r2SCAN meta-GGA gives Zn impurity in PtAl$_2$ in Fm$\bar{3}$m (chemical-potential range limited by precipitation of the pure elements or by vacancies forming spontaneously, without other compounds as competing phases) (remark: this method missed its lab check) an activation energy for Al-vacancy-mediated diffusion at equilibrium under Pt-rich conditions, referenced to the most stable site of 2.01 eV and an activation energy for Al-vacancy-mediated diffusion at equilibrium under Al-rich conditions, referenced to the most stable site of 4.61 eV.

HSE06 on r2SCAN geometries predicts that an O atom (bonded to 1 In and 2 Zn; to 2 In and 2 Zn without the defect; 3.21 Å from the defect) at interstitial H (charge -1; as H on metal; nearest metals Zn at 1.6 Å, Zn at 1.9 Å, In at 2.2 Å, Zn at 3.0 Å and In at 3.4 Å) in amorphous InZnO_x (In/Zn = 1/2) (remark: such values missed their lab check; a learned potential made the glass; usually not the lowest form at this charge) has a ¹⁷O quadrupolar coupling constant C_Q of 4.55 MHz.

HSE06 on r2SCAN geometries gives an In atom (bonded to 5 O; 3.16 Å from the defect) at interstitial H (charge -1; as a hydroxyl; nearest metals Zn at 2.3 Å, Zn at 2.4 Å, Zn at 2.5 Å, In at 2.9 Å and Zn at 2.9 Å) in In-Ga-Zn oxide (amorphous, 5:1:6 metal atomic ratio) (remark: such values missed their lab check, which had only other elements; a learned potential made the glass; it may ionize in a larger cell; metals trap two of the electrons, and in HSE06 such forms are almost never as stable as charge +1; includes a lasting rearrangement of the glass) an indium-115 quadrupolar coupling C_Q of 267 MHz.

r2SCAN+rVV10//rev-vdW-DF2 predicts that atomic H adsorbed on Si-terminated Mo3Si(110) precovered with 17.7 Si per nm² (1.35 nm² cell) (remark: the same calculation in rev-vdW-DF2 missed its lab check on clean surfaces; the surface itself rearranges; the layer rearranges into a lower form than its reference; the search may have missed a lower arrangement of the layer) has a reaction energy of formation from gaseous H$_2$ of -0.50 eV and an E$_{ads}$ − E$_{ads}$(clean surface), positive if weaker of -0.35 eV.

r2SCAN ΔSCF on r2SCAN+rVV10 geometries gives a C atom (bonded to 2 C and 2 Co) of intact adsorbed dicobalt hexacarbonyl tert-butylacetylene on hydroxylated monoclinic HfO$_2$($\bar{1}$11) surface (2.3 terminal OH/nm², 2.3 bridging OH/nm²) (coverage 0.76 × 10¹⁴ cm⁻²) (remark: not checked against measurements; less sure, as electrons probably drifted into a level that the hole pulls down) a core-level C 1s binding-energy shift (relative to C bonded to 2 C and 2 Co in gaseous CCTBA) of -0.16 eV and a final-state (screening) part of the C 1s shift (relative to C bonded to 2 C and 2 Co in gaseous CCTBA) of -0.87 eV.

DD-PBE0 on HSE06 geometries predicts that Cl on O's site next to Li on Ga's site in β-Ga2O3 in C2/m (charge 0, spin 1/2, on the Ga site with 4 O at a mean 1.84 Å and the O site with 3 Ga at a mean 1.91 Å, about C1 symmetry, nucleus: Ga with 4 O at 1.83 to 1.86 Å, 3.28 Å from the atom with the most spin) (remark: the sign means little, as η is near 1) has an e²qQ/h for ⁶⁹Ga of 17.8 MHz.

r2SCAN meta-GGA predicts that an O atom (bonded to 3 Ga and 1 Zn; to 2 Ga and 1 Zn without the defect; 3.48 Å from the defect) at an O vacancy holding one H (charge -1; as H on metal; the missing O was bonded to 3 Ga; nearest metals Ga at 1.7 Å, Ga at 1.8 Å, Ga at 2.2 Å, Zn at 2.9 Å and Ga at 3.1 Å) in amorphous Ga-Zn oxide (Ga:Zn = 2:1) (remark: such values missed their lab check; a learned potential made the glass; metals trap two of the electrons) has a ¹⁷O quadrupolar coupling constant C_Q of 2.82 MHz and an EFG asymmetry parameter η of 0.71.

HSE06 on r2SCAN geometries predicts that an O atom (neighbours Zn at 2.08 Å (which has 4 O), In at 2.08 Å (5 O), In at 2.15 Å (4 O), In at 2.25 Å (5 O); 3.57 Å from the defect) at an O vacancy holding one H (charge 0; as H on metal; the missing O was bonded to 1 In and 3 Zn; nearest metals Zn at 1.9 Å, Zn at 2.2 Å, Zn at 2.2 Å, In at 2.7 Å and Zn at 3.1 Å) in amorphous InZnO_x (In/Zn = 1/5) (remark: a learned potential made the glass; it may ionize in a larger cell; this form is never the stable one in HSE06) has a s-orbital spin population in the atom's PAW sphere of 0.008 electrons and a p spin population ρ$_p$ inside the atom's PAW sphere of 0.060 electrons.

harmonic transition-state theory on optB88-vdW//rev-vdW-DF2 predicts that the elementary step RhCl(PF$_3$)* + * → RhCl* + PF$_3$* on Rh(100) (remark: the same calculation in rev-vdW-DF2 missed its lab check on barriers; an earlier saddle may be higher) has a log10(k$_f$/s⁻¹) at 200 °C of 11.0, a log10(k$_f$/s⁻¹) at 300 °C of 11.2, a log10(k$_f$/s⁻¹) at 400 °C of 11.4 and a log10 of the site-normalized backward rate constant in s⁻¹ at unit coverages, 300 °C of 9.9.

HSE06 on r2SCAN+rVV10 geometries gives Mg and Si co-doped wurtzite GaN (8.33% and 8.33% of cation sites, respectively) ((0001) film, equibiaxial strain 0%, one SQS realization (Ga$_{40}$Mg$_4$Si$_4$N$_{48}$), lowest unconstrained path found for polarization switching in 48 f.u.) (remark: not checked against measurements) a polarization reversal barrier of 99.5 meV per formula unit.

r2SCAN+rVV10 predicts that the reaction Al(DME)* + 3 F* → Al vacancy + AlF3(DME)(g) (DME = 1,2-dimethoxyethane) at a top Al atom (originally bonded to 3 F and 3 O) on fluorinated α-phase Al$_2$O$_3$(0001) with 10.2 F per square nanometre (after surface restructuring, in a cell of 1.37 nm²) (remark: not checked against measurements; a state may be metastable; the surface has many rebuilt forms, and lower ones may exist) has an etch product desorption energy of 5.52 eV.

LAK on r2SCAN geometries gives cubic BN (F-43m) doped with S on 3.12% of the N sites (2.7×10²¹ cm⁻³) (neutral dopants in a periodic supercell, undoped r2SCAN lattice parameters, without SOC) (remark: the same calculation in HSE06 missed its lab check) a calculated change in E$_g$ on adding as many electrons to the undoped host in jellium of -0.047 eV, an optical mass of the pristine host at the same free-electron density with compensating jellium of 0.448 m0 and an unscreened plasma frequency of the undoped host with the same number of electrons in a jellium background of 2.86 eV.